First-principles data

Task: estimate the sX-LDA result for hexagonal MoSTe (P-6m2, No. 187).
Answer: calculated E_LUMO − E_HOMO 0.000 eV

Q: What does r²SCAN+rVV10 give for Pb substituting for Co in La2FeCoO6 (R-3) (1 in 4)?
A: The calculated E_LUMO − E_HOMO is 0.000 eV.

Q: What does LDA give for In6AlAs4Sb3 (R3m)?
A: The calculated E_LUMO − E_HOMO is 0.000 eV.

Q: What does HSE06 give for Ba-site Cs in triclinic Ba2LaRuO6 (P-1, No. 2) (sublattice concentration 1/6) (remark: not the ground state)?
A: The calculated E_LUMO − E_HOMO is 0.531 eV, the total magnetic moment per cell is 8 μ_B and the largest local magnetic moment (spin contribution) is 1.863 μ_B.

Q: What does r²SCAN+rVV10 give for trigonal ordered MoS1.75Te0.25 (P3m1, No. 156)?
A: The calculated E_LUMO − E_HOMO is 0.103 eV.

Q: What does CAM-B3LYP give for a neutral missing N atom (site 2 of 8) in monoclinic GaAl4B3N8 (Cm, No. 8) (calculated in a cell of 32 atoms)?
A: The calculated E_LUMO − E_HOMO is 3.521 eV, the total magnetic moment per cell is 1 μ_B and the largest local magnetic moment (spin contribution) is 0.152 μ_B.

Task: estimate the LDA result for Sn substituting for Ga (site 1 of 4) in In2Ga4As5Sb (Pm) (1 in 8).
Answer: calculated E_LUMO − E_HOMO 0.000 eV

Task: estimate the HISS result for vanadium-site W in orthorhombic Mg3V2O8 (Cmce, No. 64) (sublattice concentration 1/4).
Answer: calculated E_LUMO − E_HOMO 3.489 eV, total magnetic moment per cell 1 μ_B and largest local magnetic moment (spin contribution) 0.792 μ_B

Task: estimate the DD-RSH-CAM result for N substituting for O (4-fold site) in Y2Zr2O7 (C2/m) (1 in 21).
Answer: calculated E_LUMO − E_HOMO 4.280 eV, total magnetic moment per cell 1 μ_B and largest local magnetic moment (spin contribution) 0.742 μ_B

Task: estimate the LDA result for Sn-site Al in orthorhombic SnTe (Pnma, No. 62) (sublattice concentration 1/16).
Answer: calculated E_LUMO − E_HOMO 0.000 eV

Task: estimate the HSE06 result for a neutral missing S atom (next to 1 Mn) in monoclinic MnTe2S6 (C2/m, No. 12) (calculated in a cell of 27 atoms).
Answer: calculated E_LUMO − E_HOMO 0.181 eV, total magnetic moment per cell 9 μ_B and largest local magnetic moment (spin contribution) 3.969 μ_B

Q: What does WC give for Br substituting for Ge in hexagonal-diamond Ge (P63/mmc) (1 in 48)?
A: The calculated E_LUMO − E_HOMO is 0.000 eV.

Task: estimate the r²SCAN+D3(BJ)-ATM result for hexagonal WSTe (P-6m2, No. 187).
Answer: calculated E_LUMO − E_HOMO 0.000 eV

Task: estimate the HSE06 result for Ge substituting for P in Zn2MnPN4 (Fmm2) (1 in 4).
Answer: calculated E_LUMO − E_HOMO 0.000 eV

Task: estimate the PBEsol+D3 result for triclinic ordered In0.75Al0.25As0.5Sb0.5 (P1, No. 1).
Answer: calculated E_LUMO − E_HOMO 0.101 eV

Task: estimate the HSE06 result for S-site O in hexagonal Cd3SSeTe (P63mc, No. 186) (sublattice concentration 1/6).
Answer: calculated E_LUMO − E_HOMO 0.576 eV

Q: What does HSE06 give for a neutral Al-on-Sb antisite (site 3 of 5) in Ga5AlPSb5 (P1) (24-atom cell)?
A: The calculated E_LUMO − E_HOMO is 0.000 eV.

Task: estimate the PBEsol result for neutral antisite Cu on the Te sublattice (next to 1 Cu, 1 Hg and 2 In) in monoclinic CuHgInTe3 (Cm, No. 8) (calculated in a cell of 36 atoms).
Answer: calculated E_LUMO − E_HOMO 0.000 eV

Task: estimate the r²SCAN+SOC result for Sn substituting for Bi in Ba2ZnBi2 (C2/c) (1 in 12).
Answer: calculated E_LUMO − E_HOMO 0.000 eV

Task: estimate the HSE06 result for a neutral missing Cl atom (1-fold site) in triclinic LiCl2 (P-1, No. 2) (calculated in a cell of 24 atoms).
Answer: calculated E_LUMO − E_HOMO 2.608 eV, total magnetic moment per cell 1 μ_B and largest local magnetic moment (spin contribution) 0.509 μ_B

Task: estimate the HSE06 result for Sn-site Ge in monoclinic Ba2ZnSn (P21/m, No. 11) (sublattice concentration 1/8).
Answer: calculated E_LUMO − E_HOMO 0.000 eV

Q: What does PBEsol give for As-site Sb in cubic IrAs3 (Im-3, No. 204) (sublattice concentration 1/24)?
A: The calculated E_LUMO − E_HOMO is 0.084 eV.

Q: What does HSE06 give for Ag-site Au in tetragonal BaAgBi (P4/nmm, No. 129) (sublattice concentration 1/8)?
A: The calculated E_LUMO − E_HOMO is 0.000 eV.

Task: estimate the r²SCAN+D3(BJ) result for Se-site Ir (site 2 of 2) in 2H epsilon-GaSe (25% Ir substitution) (remark: doubtful: the moment doesn't fit the electron count, so bands are partly filled on this k-mesh).
Answer: calculated E_LUMO − E_HOMO 0.000 eV

Task: estimate the r2SCAN result for Sn-site Ga (site 1 of 2) in monoclinic Sn2GeSi11 (Cm, No. 8) (sublattice concentration 1/6).
Answer: calculated E_LUMO − E_HOMO 0.000 eV

Q: What does r²SCAN+rVV10 give for Hg substituting for Ga in Ga4SnSb2Te (I-42m) (1 in 16)?
A: The calculated E_LUMO − E_HOMO is 0.000 eV.

Task: estimate the PBEsol result for triclinic ordered Ga0.4Al0.6P0.5Sb0.5 (P1, No. 1).
Answer: calculated E_LUMO − E_HOMO 0.000 eV

Q: What does PBEsol+D3(BJ) give for Ga substituting for Si (site 1 of 2) in keatite (SiO2) (P43212) (1 in 12) (remark: doubtful)?
A: The calculated E_LUMO − E_HOMO is 0.025 eV.

Q: What does OFR2 give for a neutral missing As atom (site 2 of 2) in monoclinic In3PAs2 (P21, No. 4) (calculated in a cell of 24 atoms) (remark: doubtful: the moment doesn't fit the electron count, so bands are partly filled on this k-mesh)?
A: The calculated E_LUMO − E_HOMO is 0.000 eV.

Task: estimate the r2SCAN result for Ge substituting for O (1-fold site) in tetragonal PbTiO3 (P4mm) (1 in 18).
Answer: calculated E_LUMO − E_HOMO 0.467 eV

Q: What does LDA give for Al-site Zn (site 2 of 6) in rhombohedral Al6BAs7 (R3m, No. 160) (sublattice concentration 1/24)?
A: The calculated E_LUMO − E_HOMO is 0.000 eV.

Task: estimate the HSE06+D3(BJ) result for a neutral missing I atom (site 1 of 2) in monoclinic NbOBrI2 (C2, No. 5) (calculated in a cell of 30 atoms).
Answer: calculated E_LUMO − E_HOMO 1.036 eV and total magnetic moment per cell 1 μ_B